Simulation summary

According to rev-vdW-DF2, the (100) surface of In₂CuAsS₂ (I-4m2) (6.1 Å film) (remark: doubtful: it includes the strain energy of another functional's geometry) has a specific surface energy of 0.61 J/m2. According to HSE06 hybrid DFT, a neutral Ba vacancy defect (Vac_Ba) in ordered Ba₀.₅Sr₀.₅Zn (P4/mmm) (32-atom cell) has an electronic density of states near the Fermi level (within about 0.4 eV) of 0.725 states/eV per atom. At the HISS level, a neutral Te vacancy defect (Vac_Te) (next to 2 Hg and 2 Mg) in ordered Mg₀.₂₅Hg₀.₇₅Se₀.₅Te₀.₅ (Pmm2) (32-atom cell) shows a theoretical maximum gap around the Fermi energy of 1.260 eV and a theoretical electronic gap between occupied and empty levels of 1.260 eV. According to r2SCAN meta-GGA, neutral antisite In on the Ga sublattice (In_Ga) (site 1 of 2) in GaIn₂As₃ (Pm) (24-atom cell) has a mean radial shift ⟨Δr⟩ of the defect's first neighbours (negative if inward) of 0.121 Å and a largest displacement magnitude among host-lattice atoms of 0.131 Å. At the HSE06 hybrid DFT level, Ge substituting for As (8-fold site) in Zr3Ti4As4 (Immm) (25% Ge) shows an electronic density of states near the Fermi level (within about 0.4 eV) of 0.462 states/eV per atom. According to HSEsol, YInGaN3 (P21) has a theoretical bandgap of 2.75 eV. According to r2SCAN meta-GGA, AuPt₅ (P4/mmm) has an a-axis length of 2.806 Å and a lattice parameter c of 11.93 Å. At the r2SCAN+rVV10 level, RhNi₅MnTa (Pmmm) shows a net magnetic moment μ of 0.68 Bohr magnetons per atom.